Computed values

PBEsol predicts that In incorporated on the Sc sublattice (InSc) (8-fold site) in Sc5Sb3S (P6_3/mcm) (10% In) has a density of states within about 0.4 eV of the Fermi level of 0.688 states/eV per atom. r²SCAN+SOC predicts that a neutral vacancy on the Ca sublattice (VCa) in Pd3Ca2Si (R-3m) (24-atom cell) has a density of states within about 0.4 eV of the Fermi level of 0.308 states/eV per atom. BLYP predicts that Bi3Sr2 (C2/m) has a density of states within about 0.4 eV of the Fermi level of 0.411 states/eV per atom. revTPSS predicts that a neutral vacancy on the Ti sublattice (VTi) in C49-titanium disilicide (30-atom cell) has a density of states within about 0.4 eV of the Fermi level of 0.282 states/eV per atom. PBEsol gives neutral antisite Ti on the Ir sublattice (TiIr) in IrTi3 (Immm) (36-atom cell) a density of states within about 0.4 eV of the Fermi level of 1.138 states/eV per atom. PBEsol predicts that Ag2Ni4MgLi11 (Cm) has a density of states within about 0.4 eV of the Fermi level of 0.390 states/eV per atom and an energy of mixing from Mg6Ni2Ag and Li6Ni2Ag in the P-3m1 structure of -4.134 meV/atom. HSE06 gives a neutral vacancy on the Y sublattice (VY) in Sn9Y2Mg (P4/mmm) (24-atom cell) a density of states within about 0.4 eV of the Fermi level of 0.446 states/eV per atom. BLYP gives Sb incorporated on the Sn sublattice (SbSn) (next to 1 Ge and 3 Sn) in Sn2GeSi (P6_3mc) (1 in 16) a density of states within about 0.4 eV of the Fermi level of 0.248 states/eV per atom. vdW-DF-C09 gives P incorporated on the Se sublattice (PSe) (next to 4 Ca and 2 Y) in YCa4Se5 (I4/m) (1 in 15) a density of states within about 0.4 eV of the Fermi level of 0.204 states/eV per atom. HSE06 gives Zn substituting for Au in LaAu2Ge2 (I4/mmm) (1 in 10) a density of states within about 0.4 eV of the Fermi level of 0.205 states/eV per atom. PBEsol gives W3Nb (P4_2/mmc) a density of states within about 0.4 eV of the Fermi level of 0.658 states/eV per atom. PBEsol predicts that a neutral vacancy on the Pd sublattice (VPd) in CdPd (P4/mmm) (32-atom cell) has a density of states within about 0.4 eV of the Fermi level of 0.294 states/eV per atom. HSE12 predicts that Cu3Sr2Se2O2 (I4/mmm) (remark: doubtful: a missing or small moment may come from starting with too little spin, or none) has a density of states within about 0.4 eV of the Fermi level of 0.157 states/eV per atom. LDA predicts that a neutral Ag vacancy (next to 7 Ag, 2 Au and 3 Pd) in PdAuAg4 (C2/m) (36-atom cell) has a density of states within about 0.4 eV of the Fermi level of 0.283 states/eV per atom. PBEsol predicts that NiCo2Ru3WTi (I2_12_12_1) has a density of states within about 0.4 eV of the Fermi level of 0.987 states/eV per atom and an energy of mixing from TiWRu3Co3 and TiWRu3Ni3 in the P-4m2 structure of -2.902 meV/atom. HISS gives Fe incorporated on the Si sublattice (FeSi) in orthorhombic dicobalt silicide (25% Fe) a density of states within about 0.4 eV of the Fermi level of 0.179 states/eV per atom, a spin polarisation near the Fermi level of 11.56 %, a net spin moment of the cell of 14.85 μB and a largest spin moment on one atom of 3.255 μB. PBEsol predicts that Cd incorporated on the Ti sublattice (CdTi) (next to 9 Pd and 5 Ti) in Pd5Ti3 (P4/mmm) (8.33% Cd) has a density of states within about 0.4 eV of the Fermi level of 0.680 states/eV per atom. SOGGA gives Ti3Ga2N (P4132) a density of states within about 0.4 eV of the Fermi level of 0.706 states/eV per atom. WC predicts that SnY4SbSeS (P2/m) has a density of states within about 0.4 eV of the Fermi level of 0.323 states/eV per atom. r2SCAN predicts that La4PoTe3 (Pm-3m) has a density of states within about 0.4 eV of the Fermi level of 0.676 states/eV per atom, a shear modulus (Hill average) of 22.21 GPa, a Young's modulus (Hill average) of 58.89 GPa, an energy of mixing from LaPo and LaTe in the Fm-3m structure of 5.749 meV/atom, a Poisson's ratio (Hill average) of 0.326 and a longitudinal speed of sound in a polycrystal of 3.546 km/s. optB88-vdW predicts that Mo incorporated on the Ta sublattice (MoTa) in GaPt6Ta (P4/mmm) (1 in 4) has a density of states within about 0.4 eV of the Fermi level of 0.484 states/eV per atom, a spin polarisation near the Fermi level of 11.56 %, a net spin moment of the cell of 1.256 μB and a largest spin moment on one atom of 0.841 μB. HSE12s predicts that Ru incorporated on the Al sublattice (RuAl) in AlNb2C MAX phase (P6_3/mmc) (1 in 8) has a density of states within about 0.4 eV of the Fermi level of 0.369 states/eV per atom. r2SCAN predicts that a neutral Si vacancy in CeRuSiH (P4/nmm) (32-atom cell) has a density of states within about 0.4 eV of the Fermi level of 0.977 states/eV per atom, a spin polarisation near the Fermi level of 51.40 %, a net spin moment of the cell of 5.962 μB and a largest spin moment on one atom of 0.766 μB. HISS gives Al incorporated on the Fe sublattice (AlFe) in ZnAuFe (P4/nmm) (1 in 8) a density of states within about 0.4 eV of the Fermi level of 0.270 states/eV per atom, a spin polarisation near the Fermi level of -14.00 %, a net spin moment of the cell of 20.03 μB and a largest spin moment on one atom of 3.221 μB.